{"formula": "Sc2MgGe2", "sg": "#127", "case": "[001]–[110] shear strain: +2.25%", "xc": "LAK", "density of states within about 0.2 eV of the Fermi level [states/eV per atom]": 0.274}
{"formula": "SnAl2BaO6", "sg": "#123", "xc": "revTPSS", "density of states within about 0.2 eV of the Fermi level [states/eV per atom]": 0.191}
{"formula": "beta-ZrSi", "case": "-3% uniaxial deformation along [001], cell otherwise fixed", "xc": "LDA", "density of states within about 0.2 eV of the Fermi level [states/eV per atom]": 0.266, "mean Fermi velocity [10⁵ m/s]": 5.148}
{"formula": "BaAs3", "sg": "C2/m", "xc": "PBEsol", "density of states within about 0.2 eV of the Fermi level [states/eV per atom]": 0.115}
{"formula": "W3VN5", "sg": "#8", "xc": "r²SCAN", "density of states within about 0.2 eV of the Fermi level [states/eV per atom]": 0.449}
{"formula": "D019 Ir3W", "case": "ε_biax = -1.6% in the (11-20) plane", "xc": "mBEEF", "density of states within about 0.2 eV of the Fermi level [states/eV per atom]": 0.506}
{"formula": "Au5Nb", "sg": "#65", "case": "ε_biax = +1% in the (001) plane", "xc": "MS0", "density of states within about 0.2 eV of the Fermi level [states/eV per atom]": 0.746, "energy relative to the unstrained cell [meV/atom]": 1.008, "mean in-plane stress, positive in tension [GPa]": 1.069}
{"formula": "Rh8V", "sg": "#139", "xc": "TASK", "density of states within about 0.2 eV of the Fermi level [states/eV per atom]": 0.984}
{"formula": "layered perovskite MoSr2O4", "xc": "r²SCAN", "density of states within about 0.2 eV of the Fermi level [states/eV per atom]": 0.338}
{"formula": "Cu6BiSn", "sg": "P-6m2", "xc": "HISS", "density of states within about 0.2 eV of the Fermi level [states/eV per atom]": 0.186}
{"formula": "UNi4Zn", "sg": "F-43m", "xc": "r²SCAN", "density of states within about 0.2 eV of the Fermi level [states/eV per atom]": 0.918}
{"formula": "AuFe4Hf5", "sg": "#123", "xc": "r²SCAN", "density of states within about 0.2 eV of the Fermi level [states/eV per atom]": 0.398, "shear modulus (Hill average) [GPa]": 79.66, "Young's modulus (Hill average) [GPa]": 207.3, "elastic constant C11 [GPa]": 318.1, "elastic constant C12 [GPa]": 73.85, "elastic constant C13 [GPa]": 123.6}
{"formula": "Nb8Ru", "sg": "I4/mmm", "case": "+0.5% uniaxial strain along [100]", "xc": "r²SCAN", "density of states within about 0.2 eV of the Fermi level [states/eV per atom]": 0.970, "energy relative to the unstrained cell [meV/atom]": 0.194, "uniaxial stress, positive in tension [GPa]": 0.893}
{"formula": "Zn2Rh3Sb", "sg": "#164", "xc": "WC", "density of states within about 0.2 eV of the Fermi level [states/eV per atom]": 0.579}
{"formula": "VWS4", "sg": "#35", "case": "using the WMoS4 cell parameters", "xc": "vdW-DF3-opt1", "density of states within about 0.2 eV of the Fermi level [states/eV per atom]": 0.509}
{"formula": "Zr5Te4", "sg": "#87", "case": "+3% uniaxial deformation along [100], cell otherwise fixed", "xc": "r²SCAN", "density of states within about 0.2 eV of the Fermi level [states/eV per atom]": 0.628, "energy relative to the unstrained cell [meV/atom]": 7.187, "uniaxial stress, positive in tension [GPa]": 2.903}
{"formula": "Al5NiRu4", "sg": "#12", "case": "+3% uniaxial deformation along [010], cell otherwise fixed", "xc": "PBEsol", "density of states within about 0.2 eV of the Fermi level [states/eV per atom]": 0.555, "energy relative to the unstrained cell [meV/atom]": 12.59, "uniaxial stress, positive in tension [GPa]": 10.09}
{"formula": "Ta5Mo3", "sg": "#123", "xc": "PBEsol+SOC", "density of states within about 0.2 eV of the Fermi level [states/eV per atom]": 0.824}
{"formula": "CuPt5Co4", "sg": "#123", "case": "(001) in-plane biaxial strain of +3%, no out-of-plane cell relaxation", "xc": "r²SCAN", "density of states within about 0.2 eV of the Fermi level [states/eV per atom]": 0.817, "spin polarisation near the Fermi level [%]": -62.89, "largest spin moment on one atom [μB]": 2.259, "orbital moment of the most magnetic element [μB]": 0.111, "energy relative to the unstrained cell [meV/atom]": 36.72, "mean in-plane stress, positive in tension [GPa]": 13.13}
{"formula": "Mg6W", "sg": "#225", "xc": "AM05", "density of states within about 0.2 eV of the Fermi level [states/eV per atom]": 1.071}
{"formula": "CoN", "sg": "#216", "xc": "MS-PBEl", "density of states within about 0.2 eV of the Fermi level [states/eV per atom]": 0.757, "mean Fermi velocity [10⁵ m/s]": 4.692}
{"formula": "Al5AgCu4", "sg": "#123", "case": "+2.4% uniaxial deformation along [110], cell otherwise fixed", "xc": "PBEsol", "density of states within about 0.2 eV of the Fermi level [states/eV per atom]": 0.330}
{"formula": "Ga2CoMgCa", "sg": "#123", "xc": "PBEsol+SOC", "density of states within about 0.2 eV of the Fermi level [states/eV per atom]": 0.749, "largest spin moment on one atom [μB]": 0.137, "largest orbital moment on one atom, in size [μB]": 0.009}
{"formula": "Mn6CN2", "sg": "#162", "case": "P = 10 GPa", "xc": "HISS", "density of states within about 0.2 eV of the Fermi level [states/eV per atom]": 0.195, "spin polarisation near the Fermi level [%]": 91.92, "largest spin moment on one atom [μB]": 4.050}